crystal	symmetry	system	method	remark	result
PbSnSTe	Cm	(010) surface, 10.7-Å-thick slab	HISS	-	EA 3.88 eV
FeAu4	-	film with its surfaces parallel to the (101) planes, slab thickness ca. 8 Å, Miller indices {551} in the underlying cubic lattice, Ag substitution at the outermost Au positions	LDA	-	electron work function 4.89 eV
Pb3Sn3SeTe5	P2/m	substitutional Bi on the Pb site (Bi_Pb) (next to 6 Te), 1 in every 6 substituted	PBEsol	-	theoretical occupied-unoccupied gap 0.000 eV
TiNb2As	I-4	-	optB88-vdW	-	density of states within about 0.4 eV of the Fermi energy 0.844 states/eV per atom
CaIr2Sn2	P4/nmm	neutral Sn-on-Ir antisite (5-fold site), 30-atom cell, from the pure elements	LDA	doubtful: it includes the strain energy of another functional's geometry	energy of formation 0.32 eV
Ti9NbZn2	P4/mmm	substitutional Hf on the Ti site (Hf_Ti) (site 2 of 4), 1 in every 18 substituted	r2SCAN+SOC	doubtful: it includes the strain energy of another functional's geometry	substitution energy E_sub 0.21 eV
Hf3C2Si	P63/mmc	substitutional Nb on the Hf site (Nb_Hf) (3-fold site), 1 in every 18 substituted	PBEsol	-	substitution energy E_sub 0.54 eV
BaMgCu2	R-3m	-	r2SCAN+rVV10	-	density of states within about 0.4 eV of the Fermi energy 0.510 states/eV per atom